Simulation summary

* B2 YZn (Pm-3m), (111) surface, ending in half a plane of Zn over Y: DFT-r2SCAN outward shift δz of outer Zn atoms with respect to mid-slab -0.37 angstrom
* AlB2-type YB2 (P6/mmm), dilute Zn solute: DFT-r2SCAN (remark: it replaces B) ΔH_sol at saturation 1.72 eV, misfit volume ΔV 11.5 Å³ per solute atom, E_bind of the solute with its most strongly bound neighboring vacancy 0.62 eV
* ordered Hf0.25Zr0.75O2 (I-42m), Al on the Zr site, 2b site (0, 0, 0.5): DFT-HSE06 (remark: further charges may be stable) (3+/+) charge transition level above the VBM 1.13 eV, (3+/+) charge transition level below the CBM 4.71 eV, (+/-) charge transition level above the VBM 1.52 eV, (+/-) charge transition level below the CBM 4.32 eV
* HfTiN2 (P4/mmm), dilute C solute on N's site: DFT-r2SCAN ΔH_sol at saturation 0.01 eV, misfit volume ΔV 1.5 Å³ per solute atom
* BBrO3Pb2 (P321), F on the O site: r2SCAN with HSE06 band edges (remark: further charges may be stable) E_ZPL (hole capture, initial charge -1) 3.29 eV, relaxation energy for hole capture in charge state -1 2.01 eV, PL band maximum ħω_max for radiative capture of a VBM hole in charge state -1 1.28 eV, PL FWHM (300 K, hole capture, initial charge -1) 0.83 eV
* BiSbTe3 (P2/m), V_Bi migration, ion charge: 3, path: the easiest: HSE06 on a learned potential's paths Em 1.44 eV
* DyKS2 (R-3m), S-site vacancy, under the most favorable growth conditions for the defect: r2SCAN+rVV10 with HSE06 band edges (remark: further charges may be stable) formation energy ΔEf with the Fermi level at the center of the bandgap -0.14 eV
* B3O6Y (Ibam), (011) facet, top layer O, then O and B: DFT-r2SCAN specific surface energy 0.92 J/m²
* Ag6F12Sb (R-3), (0001) facet, top layer 3 F, then 3 F and 3 Ag: DFT-r2SCAN isotropic part of the surface stress tensor (positive for tension) 0.3 N/m
* rutile O2Sn (P42/mnm), Ba on the Sn site: DFT-HSE06 E_ZPL (hole capture, initial charge -2) 1.55 eV, relaxation energy for hole capture in charge state -2 0.65 eV, avg. phonon energy (h⁺ capture at q = -2) 49 meV, lower bound to the Huang-Rhys S factor for hole capture at a centre in charge state -2 13.4, classical hole capture barrier from the configuration coordinate diagram (initial charge -2) 0.31 eV, PL band maximum ħω_max for radiative capture of a VBM hole in charge state -2 0.90 eV
* 3R-MoTe2, Fe on the Mo site: r2SCAN+rVV10 with HSE06 band edges number of singly occupied orbitals in the +2 charge state 0.00, number of singly occupied orbitals in the +1 charge state 1, number of singly occupied orbitals in the 0 charge state 2, number of singly occupied orbitals in the -1 charge state 3, number of singly occupied orbitals in the -2 charge state 4
* HfS3Sn (Pnma), Ho on the Sn site, under the most favorable growth conditions for the defect: r2SCAN+rVV10 with HSE06 band edges defect formation energy at the valence band maximum (q = +1) -0.01 eV, defect formation energy at the valence band maximum (q = 0) 1.64 eV
* AsGePZn (Cc), As-site vacancy: DFT-HSE06 (remark: further charges may be stable) (+/0) charge transition level above the VBM 0.28 eV, (+/0) charge transition level below the CBM 1.33 eV, (0/-) charge transition level above the VBM 0.61 eV, (0/-) charge transition level below the CBM 1.00 eV
* C2MnO6 (R-3): r2SCAN+U+rVV10 formation energy from the elements -1.50 eV per atom
* ordered Ga0.2Al0.8P (Imm2), Si on the Al site, Wyckoff position 4d (0, 0.4, 0): DFT-HSE06 (+/0) charge transition level above the VBM 2.23 eV, (+/0) charge transition level below the CBM 0.05 eV
* BLa6N3O6 (Cmcm), neutral N-site vacancy, N-rich growth conditions, 4c site at fractional coordinates (0, 0.7, 0.25): DFT-r2SCAN formation energy before relaxation 3.53 eV